DFT results

PBE0@PBE run on barium tin fluoride BaSnF4 (#129), point defect Ga_Sn, 1/4 substitution finished: calculated gap between filled and empty levels = 2.639 eV, net spin moment of the cell = 1 μB, largest spin moment on one atom = 0.330 μB